Relaxed structures from a DFT study of an As vacancy near the interface of Al2O3 on Ga-terminated GaAs(001)

They can include metastable forms and reference structures, such as a clean host or a free molecule. Learned potentials proposed many of the starting structures, and made any amorphous part.

A periodic cell (Al56As47Ga56H2O95, charge -1), relaxed in r2SCAN:
256
Lattice="11.3358 0 0 0 11.3358 0 -0.0466 0.1965 31.2178" pbc="T T T"
O 1.739 4.084 0.245
Ga 8.673 8.699 0.175
Ga 2.574 8.823 0.247
Ga 8.162 2.744 0.282
Ga 5.797 5.506 0.34
Ga 0.138 11.258 0.333
Ga 5.269 0.472 0.505
Ga 2.864 2.908 0.997
As 9.818 4.291 1.408
As 1.264 7.154 1.498
As 7.068 7.267 1.504
As 4.103 10.055 1.724
As 9.9 10.06 1.757
As 1.343 1.336 1.936
As 6.964 1.462 1.901
As 4.369 4.446 1.974
Ga 11.222 2.96 3.033
Ga 8.46 5.742 2.954
Ga 5.615 8.606 3.037
Ga 2.7 5.845 3.08
Ga 11.299 8.537 3.089
Ga 8.463 0.047 3.231
Ga 2.79 11.351 3.329
Ga 5.691 2.97 3.369
As 1.329 4.345 4.487
As 9.847 7.131 4.483
As 4.174 7.225 4.505
As 9.867 1.551 4.559
As 7.138 4.429 4.605
As 1.331 9.928 4.623
As 7 9.97 4.559
As 4.19 1.516 4.659
Ga 11.265 5.743 5.946
Ga 5.634 0.094 6.03
Ga 11.297 0.102 6.001
Ga 2.712 2.942 6.017
Ga 8.472 2.936 6.021
Ga 5.598 5.794 5.956
Ga 2.798 8.585 6.024
Ga 8.444 8.556 5.957
As 7.043 1.524 7.427
As 4.196 4.341 7.377
As 9.886 4.331 7.414
As 1.353 7.155 7.38
As 7.01 7.192 7.401
As 4.197 10.032 7.425
As 9.85 10.017 7.377
As 1.35 1.499 7.493
Ga 2.774 5.747 8.792
Ga 8.433 5.738 8.792
Ga 5.61 8.633 8.844
Ga 11.293 8.612 8.797
Ga 2.873 0.118 8.939
Ga 8.474 0.108 8.852
Ga 5.582 2.912 8.869
Ga 11.182 2.884 8.919
As 1.392 4.289 10.185
As 6.997 4.382 10.226
As 9.89 7.133 10.166
As 4.138 7.233 10.198
As 7.086 10.007 10.248
As 1.34 10.04 10.256
As 4.409 1.407 10.422
As 9.673 1.561 10.414
Ga 2.811 2.859 11.577
Ga 11.312 5.718 11.569
Ga 5.579 5.846 11.58
Ga 8.488 8.528 11.587
Ga 11.232 0.126 11.67
Ga 2.753 8.608 11.692
Ga 7.989 2.919 11.999
Ga 6.102 11.301 12.136
As 9.856 4.304 12.908
As 4.18 4.351 12.916
As 9.877 9.927 13.03
As 1.38 1.521 13.056
As 1.341 7.1 13.056
As 6.985 7.245 13.054
As 4.259 9.987 13.078
Ga 5.902 2.985 13.975
Ga 8.058 11.153 14.163
Ga 8.531 5.789 14.256
Ga 2.947 0.192 14.431
Ga 11.184 2.917 14.408
Ga 2.772 5.623 14.454
Ga 0.001 8.599 14.504
Ga 5.489 8.538 14.636
As 9.694 1.341 15.595
As 7.044 4.434 15.559
As 4.292 1.756 15.767
As 9.854 7.081 15.825
As 1.611 9.994 15.761
As 1.286 4.27 15.915
As 3.969 7.094 15.93
As 7.024 9.905 16.082
Ga 8.238 2.82 16.831
Ga 0.144 0.181 16.891
Ga 5.617 5.738 17.044
Ga 5.776 0.416 17.145
Ga 0.156 5.974 17.301
Ga 8.19 8.012 17.328
Ga 2.371 2.728 17.527
Ga 2.642 8.568 17.636
O 6.978 1.77 17.87
O 6.664 7.101 17.941
O 0.9 7.677 17.893
O 1.25 1.246 18.105
H 5.075 4.649 18.061
O 8.746 3.634 18.399
O 11.142 10.416 18.39
O 4.317 8.408 18.617
O 4.765 11.246 18.637
Al 11.096 8.707 18.784
O 11.253 5.089 18.912
O 9.42 8.005 18.855
O 2.81 3.875 18.958
O 2.299 9.994 19.192
Al 7.556 2.436 19.46
Al 5.816 7.619 19.506
Al 1.105 11.311 19.488
Al 10.032 3.869 19.647
Al 3.997 9.764 19.744
Al 5.223 0.792 20.048
Al 4.388 4.052 20.016
O 6.413 3.784 20.061
Al 1.386 4.746 20.092
O 4.914 6.065 20.182
O 6.929 0.746 20.296
O 9.118 2.328 20.324
O 0.334 3.166 20.329
O 1.88 6.599 20.258
O 7.336 6.916 20.399
O 6.08 9.304 20.425
O 4.365 2.235 20.645
Al 8.878 7.694 20.568
O -0.017 8.604 20.567
O 10.894 11.297 20.746
O 9.056 4.923 20.832
Al 7.244 5.201 20.791
O 1.862 0.896 20.956
Al 3.465 6.702 21.004
O 3.822 8.454 21.134
O 8.742 9.372 21.11
O 4.293 11.021 21.142
O 3.088 4.649 21.234
Al 7.335 10.506 21.184
Al 9.735 1.135 21.343
Al 0.577 7.077 21.384
Al 0.901 2.206 21.644
O 0.322 5.292 21.644
Al 10.415 9.812 21.566
Al 3.404 1.182 21.77
O 9.893 7.137 22.037
O 8.569 0.251 22.222
Al 5.022 9.283 22.204
Al 10.001 5.263 22.371
O 6.764 5.212 22.511
O 10.775 1.843 22.612
O 2.157 2.752 22.798
O 6.469 10.334 22.83
O 3.544 6.554 22.882
Al 2.975 4.484 22.994
O 1.052 7.687 22.999
O 6.032 7.879 23.014
O 6.674 2.113 23.251
O 9.023 3.857 23.297
Al 5.389 6.191 23.297
O 10.756 9.703 23.305
O 3.984 0.855 23.424
Al 7.232 3.799 23.492
O 4.626 4.375 23.59
O 3.722 9.412 23.575
Al 7.658 0.355 23.744
Al 10.65 7.622 23.808
Al 2.652 7.921 23.764
Al 9.845 2.46 23.988
O 10.634 5.826 24.016
Al 7.128 8.874 24.066
O 1.49 0.699 24.266
Al 5.328 1.62 24.255
Al 3.078 10.901 24.431
O 2.038 4.448 24.541
Al 0.377 10.68 24.459
Al 1.54 2.583 24.593
O 8.241 10.197 24.563
O 8.77 7.815 24.672
O 8.761 1.403 24.834
O 11.158 3.093 24.95
O 1.761 9.7 25.002
O 6.808 4.212 25.145
O 5.29 6.289 25.055
O 6.416 0.506 25.203
Al 4.993 4.458 25.376
Al 10.864 4.811 25.393
O 2.33 7.19 25.45
O 4.667 2.65 25.496
Al 9.476 9.387 25.495
O 11.019 8.176 25.556
O 6.103 8.963 25.607
O 10.607 10.782 25.817
O 3.982 11.399 25.918
Al 2.246 5.467 26
Al 1.337 8.47 26.212
O 9.384 5.132 26.326
Al 5.843 7.338 26.32
Al 7.791 1.156 26.413
O 2.024 2.311 26.363
Al 5.642 10.531 26.363
Al 8.955 7.102 26.493
Al 3.698 1.732 26.592
O 3.759 4.871 26.634
Al 7.593 4.572 26.703
O 0.627 5.241 26.725
O 7.329 6.508 26.8
O 7.921 2.787 27.039
O 8.872 8.914 27.091
Al 10.539 11.09 27.548
O 4.613 7.237 27.578
O 6.68 11.494 27.608
O 2.084 9.019 27.742
O 9.076 0.689 27.798
Al 0.863 2.303 27.765
O 6.054 4.53 27.803
O 4.821 9.845 27.84
O 0.7 0.558 28.015
O 10.674 3.166 27.985
O 9.938 6.919 27.99
Al 10.397 5.178 28.102
O 4.347 1.68 28.209
Al 4.513 5.54 28.257
Al 9.013 2.658 28.432
Al 3.74 8.54 28.385
O 11.006 9.702 28.508
O 8.632 4.517 28.753
Al 9.653 8.55 28.766
Al 4.829 11.318 28.772
Al 1.422 10.353 28.92
O 1.862 2.842 29.112
O 3.035 5.384 29.108
Al 7.692 11.457 29.22
Al 6.954 4.861 29.297
O 3.02 11.297 29.289
Al 3.137 1.725 29.535
O 0.101 5.351 29.583
O 5.686 6.037 29.738
O 8.425 9.842 29.714
Al 1.715 4.579 29.79
O 8.284 1.849 29.88
O 3.5 8.49 30.063
O 6.007 11.454 30.086
H 10.784 0.96 30.41
O 9.787 7.725 30.47
O 1.174 10.144 30.706
O 6.904 4.222 30.93
O 3.942 1.974 31.058
Ga 10.862 6.258 31.155

A periodic cell (Al56As47Ga56H2O95, charge -1), relaxed in r2SCAN:
256
Lattice="11.3358 0 0 0 11.3358 0 -0.0466 0.1965 31.2178" pbc="T T T"
O 1.723 4.106 0.249
Ga 8.667 8.721 0.171
Ga 2.565 8.849 0.246
Ga 8.158 2.77 0.272
Ga 5.793 5.537 0.326
Ga 0.13 11.289 0.32
Ga 5.262 0.503 0.503
Ga 2.86 2.935 0.992
As 9.805 4.326 1.4
As 1.249 7.188 1.488
As 7.056 7.303 1.493
As 4.088 10.094 1.717
As 9.888 10.1 1.742
As 1.331 1.37 1.925
As 6.948 1.51 1.891
As 4.36 4.486 1.956
Ga 8.452 5.787 2.942
Ga 11.217 3.006 3.012
Ga 5.605 8.654 3.021
Ga 2.694 5.89 3.056
Ga 11.291 8.583 3.073
Ga 8.446 0.097 3.205
Ga 2.777 0.057 3.321
Ga 5.688 3.027 3.358
As 9.838 1.613 4.524
As 1.324 4.399 4.46
As 9.838 7.185 4.466
As 4.157 7.281 4.48
As 6.99 10.025 4.535
As 4.189 1.565 4.635
As 7.124 4.497 4.6
As 1.31 9.978 4.613
Ga 11.269 5.804 5.919
Ga 5.592 5.888 5.944
Ga 8.438 8.624 5.929
Ga 5.624 0.144 6.01
Ga 11.249 0.161 5.957
Ga 2.72 3.005 5.976
Ga 8.467 3.004 6.003
Ga 2.785 8.634 6.006
As 4.188 4.426 7.339
As 1.317 1.565 7.401
As 7.043 1.576 7.398
As 9.882 4.413 7.387
As 1.338 7.219 7.371
As 6.992 7.312 7.391
As 4.188 10.076 7.404
As 9.827 10.077 7.367
Ga 8.435 5.859 8.735
Ga 2.772 0.15 8.821
Ga 5.595 3.005 8.791
Ga 11.22 2.966 8.849
Ga 2.785 5.832 8.777
Ga 11.271 8.677 8.791
Ga 8.439 0.152 8.852
Ga 5.623 8.755 8.892
As 7.037 4.467 10.133
As 4.219 1.543 10.212
As 1.364 4.4 10.15
As 4.162 7.291 10.204
As 9.832 7.262 10.182
As 9.77 1.593 10.318
As 1.344 10.073 10.253
As 6.994 10.218 10.365
Ga 2.769 2.978 11.541
Ga 11.315 5.844 11.541
Ga 5.575 5.837 11.559
Ga 8.38 8.637 11.625
Ga 11.283 0.194 11.676
Ga 2.778 8.659 11.713
Ga 8.278 3.044 11.75
Ga 5.631 0.381 11.971
As 4.332 4.221 12.901
As 9.957 4.388 12.899
As 1.425 7.083 13.049
As 7 7.213 13.048
As 9.931 9.938 13.038
As 1.439 1.551 13.058
As 4.245 10.062 13.105
Ga 6.302 2.59 13.248
Ga 8.474 5.678 14.287
Ga -0.022 3 14.383
Ga 2.891 5.55 14.431
Ga 2.948 0.225 14.542
Ga 0.038 8.513 14.516
Ga 5.543 8.551 14.562
Ga 8.719 10.977 14.825
As 6.903 4.159 15.315
As 9.901 1.502 15.81
As 9.842 6.993 15.816
As 1.608 9.947 15.777
As 4.177 1.836 15.918
As 4.03 7.102 15.881
As 1.394 4.257 15.956
As 7.016 9.884 16.159
Ga 8.16 2.873 16.853
Ga 5.637 5.631 16.925
Ga 0.247 0.149 16.99
Ga 5.704 0.45 17.167
Ga 0.188 5.925 17.29
Ga 8.206 7.908 17.344
Ga 2.45 2.61 17.597
Ga 2.646 8.536 17.654
O 6.978 1.741 17.885
O 6.673 6.999 17.898
O 0.908 7.631 17.897
H 5.115 4.588 17.991
O 1.258 1.189 18.232
O 8.678 3.669 18.425
O 11.151 10.351 18.43
O 4.325 8.353 18.61
O 4.778 11.18 18.676
Al 11.099 8.644 18.801
O 11.25 5.04 18.902
O 9.424 7.939 18.87
O 2.81 3.845 18.997
O 2.316 9.933 19.225
Al 7.539 2.399 19.477
Al 5.81 7.541 19.468
Al 10.017 3.842 19.646
Al 1.11 11.237 19.563
Al 4.031 9.707 19.757
Al 5.214 0.746 20.079
O 6.385 3.733 20.086
Al 4.374 4.005 20.052
Al 1.38 4.704 20.091
O 4.905 6.007 20.165
O 6.92 0.718 20.314
O 9.131 2.274 20.285
O 1.882 6.556 20.264
O 0.329 3.137 20.351
O 7.323 6.871 20.379
O 6.069 9.26 20.415
Al 8.862 7.648 20.58
O -0.02 8.558 20.586
O 4.346 2.183 20.671
O 9.042 4.883 20.844
Al 7.227 5.159 20.789
O 10.891 11.246 20.775
O 1.85 0.837 21.024
Al 3.468 6.648 21.014
O 3.828 8.4 21.143
O 8.73 9.332 21.11
Al 7.325 10.465 21.184
O 4.294 10.969 21.175
Al 9.734 1.099 21.342
O 3.094 4.624 21.268
Al 0.587 7.04 21.396
O 0.307 5.268 21.644
Al 10.399 9.763 21.582
Al 0.898 2.179 21.667
Al 3.401 1.127 21.799
O 9.865 7.107 22.055
O 8.562 0.221 22.22
Al 5.014 9.246 22.215
Al 9.99 5.238 22.378
O 6.749 5.186 22.512
O 10.761 1.817 22.618
O 2.144 2.736 22.824
O 6.465 10.299 22.831
O 3.542 6.524 22.9
Al 2.971 4.458 23.023
O 1.047 7.657 23.01
O 6.029 7.849 23.028
O 6.667 2.093 23.256
O 9.014 3.835 23.305
Al 5.384 6.164 23.316
O 10.742 9.664 23.322
O 3.98 0.829 23.451
Al 7.223 3.779 23.499
O 4.622 4.348 23.617
O 3.713 9.384 23.587
Al 7.65 0.332 23.744
Al 10.64 7.597 23.818
Al 2.647 7.891 23.775
Al 9.836 2.439 23.994
O 10.63 5.802 24.022
Al 7.121 8.853 24.073
O 1.482 0.678 24.281
Al 5.325 1.606 24.267
Al 0.369 10.658 24.463
Al 3.07 10.874 24.451
Al 1.529 2.562 24.607
O 2.023 4.433 24.559
O 8.234 10.178 24.564
O 8.762 7.796 24.682
O 8.75 1.382 24.836
O 11.147 3.07 24.962
O 1.749 9.68 25.012
O 5.286 6.269 25.073
O 6.41 0.485 25.206
O 6.808 4.2 25.15
Al 4.995 4.438 25.402
Al 10.861 4.791 25.4
O 4.672 2.63 25.517
O 2.322 7.172 25.464
Al 9.471 9.372 25.496
O 11.01 8.153 25.569
O 6.096 8.949 25.615
O 10.597 10.768 25.818
O 3.972 11.378 25.937
Al 2.238 5.452 26.014
Al 1.327 8.452 26.224
O 9.381 5.126 26.33
Al 5.838 7.327 26.331
Al 7.782 1.146 26.414
O 2.019 2.298 26.373
Al 5.638 10.517 26.373
Al 8.951 7.093 26.498
Al 3.691 1.715 26.601
O 3.748 4.853 26.647
Al 7.593 4.564 26.707
O 0.618 5.226 26.738
O 7.326 6.5 26.813
O 7.914 2.778 27.038
O 8.863 8.909 27.093
Al 10.529 11.084 27.547
O 4.597 7.233 27.577
O 6.671 11.492 27.613
O 2.078 9.014 27.75
O 9.068 0.685 27.801
Al 0.854 2.3 27.771
O 6.042 4.525 27.8
O 4.823 9.836 27.857
O 0.69 0.554 28.014
O 10.666 3.162 27.991
O 9.93 6.915 27.996
Al 10.391 5.175 28.102
O 4.343 1.68 28.216
Al 4.501 5.537 28.257
Al 9.005 2.655 28.43
Al 3.734 8.536 28.393
O 10.999 9.697 28.507
O 8.621 4.516 28.745
Al 9.645 8.549 28.765
Al 4.824 11.316 28.779
Al 1.414 10.355 28.918
O 1.851 2.845 29.117
O 3.027 5.388 29.116
Al 7.684 11.464 29.223
Al 6.946 4.874 29.288
O 3.013 11.299 29.291
Al 3.13 1.728 29.536
O 0.09 5.355 29.583
O 5.681 6.053 29.723
O 8.417 9.852 29.711
Al 1.703 4.585 29.791
O 8.276 1.857 29.881
O 3.495 8.495 30.072
O 6.002 11.464 30.092
H 10.786 0.992 30.394
O 9.777 7.739 30.471
O 1.161 10.164 30.704
O 6.9 4.25 30.924
O 3.934 1.998 31.055
Ga 10.856 6.275 31.149

A periodic cell (Al56As47Ga56H2O95, charge -1), relaxed in r2SCAN:
256
Lattice="11.3358 0 0 0 11.3358 0 -0.0466 0.1965 31.2178" pbc="T T T"
O 1.756 4.099 0.243
Ga 8.689 8.71 0.175
Ga 2.585 8.836 0.244
Ga 8.182 2.756 0.271
Ga 5.812 5.519 0.335
Ga 0.152 11.272 0.327
Ga 5.288 0.493 0.503
Ga 2.884 2.925 0.994
As 9.833 4.302 1.396
As 1.281 7.167 1.486
As 7.086 7.28 1.494
As 4.124 10.072 1.707
As 9.92 10.075 1.75
As 1.364 1.348 1.925
As 6.988 1.482 1.892
As 4.389 4.463 1.969
Ga 8.482 5.755 2.941
Ga 11.243 2.977 3.014
Ga 5.637 8.629 3.021
Ga 2.723 5.869 3.068
Ga 11.327 8.555 3.076
Ga 8.482 0.065 3.219
Ga 2.821 0.033 3.313
Ga 5.728 2.998 3.359
As 9.883 1.574 4.538
As 1.352 4.366 4.458
As 9.875 7.143 4.457
As 4.196 7.257 4.487
As 7.027 9.984 4.544
As 4.24 1.528 4.63
As 7.159 4.467 4.606
As 1.367 9.943 4.604
Ga 11.298 5.767 5.923
Ga 8.475 8.562 5.928
Ga 5.669 0.108 6.021
Ga 11.322 0.119 5.957
Ga 2.768 2.971 5.954
Ga 8.492 2.958 6.006
Ga 5.625 5.856 5.955
Ga 2.834 8.612 6.024
As 4.207 4.395 7.333
As 9.904 9.999 7.325
As 1.419 1.516 7.393
As 7.07 1.544 7.412
As 9.91 4.367 7.382
As 1.387 7.174 7.367
As 7.032 7.26 7.417
As 4.236 10.053 7.432
Ga 8.531 0.079 8.769
Ga 5.555 2.948 8.805
Ga 11.31 2.927 8.784
Ga 2.816 5.794 8.795
Ga 8.451 5.774 8.77
Ga -0.004 8.615 8.797
Ga 2.892 0.166 8.902
Ga 5.66 8.717 8.916
As 9.902 1.506 10.186
As 1.399 4.34 10.161
As 7.022 4.371 10.161
As 4.204 7.239 10.236
As 9.892 7.163 10.166
As 1.418 10.026 10.239
As 7.144 10.149 10.318
As 4.402 1.461 10.36
Ga 8.121 2.624 11.547
Ga 2.776 2.843 11.512
Ga 11.292 0.086 11.634
Ga 11.26 5.689 11.57
Ga 5.661 5.819 11.596
Ga 8.505 8.583 11.587
Ga 2.878 8.688 11.741
Ga 6.611 0.525 12.162
As 9.755 4.173 12.821
As 4.116 4.364 12.886
As 1.375 1.525 13.04
As 1.332 7.13 13.015
As 6.997 7.276 13.046
As 4.478 10.199 12.985
As 9.896 9.953 13.052
Ga 8.48 5.719 14.164
Ga 8.117 11.2 14.268
Ga 2.904 0.106 14.354
Ga 11.169 2.925 14.378
Ga 2.712 5.682 14.44
Ga 11.307 8.557 14.494
Ga 5.171 3.194 14.647
Ga 5.493 8.634 14.589
As 9.724 1.357 15.634
As 7.007 4.398 15.568
As 9.799 7.004 15.796
As 1.576 9.963 15.758
As 1.268 4.269 15.911
As 3.984 7.138 15.881
As 4.044 1.581 16.026
As 7.066 9.884 16.12
Ga 0.127 0.156 16.912
Ga 8.222 2.791 16.851
Ga 5.591 5.769 17.051
Ga 5.807 0.346 17.215
Ga 0.122 5.955 17.292
Ga 8.18 7.975 17.343
Ga 2.277 2.715 17.588
Ga 2.635 8.537 17.62
O 6.956 1.75 17.883
O 0.888 7.648 17.884
H 5.006 4.672 18.036
O 6.644 7.081 17.965
O 1.177 1.232 18.153
O 8.707 3.63 18.411
O 11.114 10.379 18.394
O 4.289 8.384 18.634
O 4.754 11.202 18.679
Al 11.091 8.674 18.788
O 11.226 5.071 18.908
O 9.421 7.955 18.858
O 2.764 3.872 18.99
O 2.268 9.98 19.206
Al 7.522 2.422 19.479
Al 5.795 7.609 19.526
Al 1.065 11.285 19.513
Al 10.002 3.861 19.654
Al 3.959 9.741 19.764
Al 4.357 4.034 20.041
Al 5.19 0.766 20.086
O 6.376 3.771 20.065
Al 1.353 4.743 20.098
O 4.902 6.05 20.2
O 6.9 0.736 20.31
O 9.091 2.317 20.331
O 0.304 3.16 20.34
O 1.864 6.586 20.267
O 7.316 6.911 20.411
O 6.057 9.291 20.442
Al 8.866 7.671 20.571
O -0.03 8.59 20.574
O 4.333 2.216 20.662
O 10.868 11.28 20.746
O 9.028 4.918 20.835
Al 7.211 5.195 20.793
O 1.832 0.882 20.975
Al 3.448 6.681 21.021
O 8.725 9.355 21.1
O 3.801 8.436 21.151
Al 7.318 10.487 21.191
O 4.257 11 21.173
Al 9.717 1.123 21.346
O 3.076 4.645 21.257
Al 0.564 7.069 21.396
O 0.298 5.286 21.643
Al 10.393 9.795 21.569
Al 0.881 2.203 21.653
Al 3.368 1.172 21.797
O 9.874 7.129 22.046
O 8.553 0.231 22.22
Al 5.004 9.274 22.216
Al 9.979 5.256 22.375
O 6.747 5.201 22.515
O 10.758 1.828 22.616
O 2.146 2.74 22.804
O 6.456 10.324 22.837
O 3.532 6.542 22.9
Al 2.968 4.477 23.014
O 1.04 7.676 23.008
O 6.019 7.869 23.022
O 6.664 2.105 23.25
O 9.013 3.848 23.297
Al 5.378 6.182 23.309
O 10.743 9.692 23.306
O 3.971 0.85 23.443
Al 7.222 3.79 23.495
O 4.618 4.363 23.607
O 3.712 9.402 23.59
Al 7.646 0.344 23.746
Al 10.635 7.613 23.816
Al 2.639 7.912 23.777
Al 9.835 2.453 23.992
O 10.624 5.816 24.017
Al 7.117 8.865 24.07
O 1.481 0.688 24.273
Al 5.322 1.615 24.261
Al 3.069 10.89 24.447
Al 0.367 10.669 24.458
Al 1.531 2.571 24.602
O 2.023 4.439 24.55
O 8.232 10.188 24.563
O 8.763 7.808 24.675
O 8.751 1.393 24.831
O 11.149 3.082 24.953
O 1.748 9.69 25.008
O 6.81 4.206 25.148
O 5.291 6.28 25.065
O 6.409 0.498 25.203
Al 4.997 4.449 25.392
Al 10.863 4.803 25.394
O 4.67 2.642 25.509
O 2.32 7.182 25.461
Al 9.467 9.381 25.499
O 11.009 8.166 25.563
O 6.099 8.957 25.612
O 10.598 10.776 25.815
O 3.975 11.389 25.93
Al 2.241 5.459 26.011
Al 1.326 8.462 26.223
O 9.384 5.13 26.325
Al 5.846 7.332 26.326
Al 7.788 1.15 26.413
O 2.023 2.305 26.367
Al 5.641 10.526 26.37
Al 8.956 7.096 26.497
Al 3.697 1.724 26.599
O 3.754 4.862 26.638
Al 7.597 4.567 26.706
O 0.621 5.234 26.73
O 7.33 6.503 26.806
O 7.921 2.781 27.034
O 8.866 8.909 27.094
Al 10.541 11.089 27.546
O 4.611 7.235 27.576
O 6.688 11.488 27.604
O 2.086 9.017 27.746
O 9.08 0.69 27.795
Al 0.864 2.301 27.771
O 6.048 4.525 27.797
O 4.825 9.842 27.848
O 0.703 0.556 28.012
O 10.675 3.164 27.986
O 9.94 6.916 27.992
Al 10.398 5.176 28.101
O 4.351 1.676 28.213
Al 4.508 5.54 28.256
Al 9.014 2.653 28.425
Al 3.741 8.536 28.386
O 11.009 9.698 28.499
O 8.627 4.515 28.74
Al 9.655 8.549 28.765
Al 4.826 11.313 28.783
Al 1.424 10.353 28.919
O 1.866 2.845 29.113
O 3.02 5.402 29.093
Al 7.696 11.459 29.219
Al 6.951 4.859 29.29
O 3.02 11.3 29.296
Al 3.142 1.729 29.539
O 0.099 5.348 29.582
O 5.68 6.032 29.731
O 8.433 9.847 29.712
Al 1.716 4.585 29.788
O 8.29 1.852 29.876
O 3.513 8.495 30.064
O 6.016 11.459 30.084
H 10.801 0.974 30.402
O 9.798 7.733 30.468
O 1.176 10.145 30.702
O 6.917 4.233 30.925
O 3.96 1.991 31.052
Ga 10.873 6.268 31.152
